DFT results

When Pb2ZnSe3 (lead zinc selenide) [P-3m1, trigonal] is calculated with DFT-LDA, the K0 is 67 GPa. When As8Ge3Sn3 [R-3m, rhombohedral] is calculated with DFT (PBE), the K0 is 53 GPa.